DFT results

Formula, Symmetry, System, measured, Functional, Result
LiCu₂FeO₄, C2/c, -, -, DFT (r2SCAN), crystal density 5.55 g/cc; cohesive energy of the solid 4.45 eV atom⁻¹
Cs2CuInCl6, R-3m, -, -, r2SCAN+rVV10, crystal density 4.05 g/cc; E_compound − E_competing phases 14 meV atom⁻¹; cohesive energy of the solid 3.34 eV atom⁻¹
Gd₃AuO₆, P1̄, -, -, DFT (r2SCAN), crystal density 9.01 g/cc; cohesive energy of the solid 6.16 eV atom⁻¹
SiO2, P-4m2, -, "SiO2 (amorphous, fused quartz): density 2200 kg/m³ (298 K); SiO2 (phase not stated): cohesive energy 424 kcal/mol", DFT-PBE, crystal density 1.59 g/cc; E_compound − E_competing phases 25 meV atom⁻¹; cohesive energy of the solid 6.36 eV atom⁻¹
Hf₂V₃Ga, P6₃/mmc, NSP calculation, -, DFT (r2SCAN), crystal density 9.81 g/cc; cohesive energy of the solid 5.14 eV atom⁻¹; N(EF) 1.31 per eV per atom
K₃As, P6₃/mmc, -, "density 2.14 g/cm³ (hexagonal, calculated from crystal structure)", DFT (r2SCAN), crystal density 2.15 g/cc; cohesive energy of the solid 1.82 eV atom⁻¹
Pr₄CoIr₃O₁₄, R3̄m, -, -, r2SCAN+U, crystal density 8.25 g/cc; E_compound − E_competing phases 36 meV atom⁻¹; N(EF) 0.34 per eV per atom
NaFeSe₂, Fdd2, -, -, r2SCAN+rVV10, crystal density 4.02 g/cc; cohesive energy of the solid 3.60 eV atom⁻¹
SrPtZn₂, Cmcm, -, -, DFT (r2SCAN), crystal density 7.95 g/cc; E_compound − E_competing phases 7 meV atom⁻¹; cohesive energy of the solid 3.23 eV atom⁻¹; N(EF) 0.47 per eV per atom
CdBr₂, P6₃mc, -, "CdBr2 (R-3m): density 5.19 g/cm³ (298 K), cohesive energy 2.27 eV per atom", r2SCAN+rVV10, crystal density 5.24 g/cc; E_compound − E_competing phases -110 meV atom⁻¹; cohesive energy of the solid 2.48 eV atom⁻¹
KAu₃S₂, P3̄m1, -, -, DFT (r2SCAN), crystal density 7.10 g/cc; E_compound − E_competing phases 16 meV atom⁻¹; cohesive energy of the solid 3.33 eV atom⁻¹
Mg2RhPb, F-43m, -, -, DFT (r2SCAN), crystal density 7.99 g/cc; E_compound − E_competing phases 169 meV atom⁻¹; cohesive energy of the solid 3.07 eV atom⁻¹; N(EF) 0.35 per eV per atom
K₄NdPt₄, I4/m, -, -, DFT (r2SCAN), crystal density 5.85 g/cc; E_compound − E_competing phases 296 meV atom⁻¹; N(EF) 0.55 per eV per atom
Sr₄As₄O₅Se₅, C2, -, -, DFT (r2SCAN), crystal density 4.58 g/cc; E_compound − E_competing phases 31 meV atom⁻¹; cohesive energy of the solid 4.23 eV atom⁻¹
CrBe3, P63/mmc, -, -, DFT (r2SCAN), crystal density 3.60 g/cc; E_compound − E_competing phases 205 meV atom⁻¹; cohesive energy of the solid 3.72 eV atom⁻¹; N(EF) 0.17 per eV per atom
NiRhZn₂, Fm3̄m, -, -, DFT (r2SCAN), crystal density 9.72 g/cc; E_compound − E_competing phases -25 meV atom⁻¹; cohesive energy of the solid 3.63 eV atom⁻¹; N(EF) 0.37 per eV per atom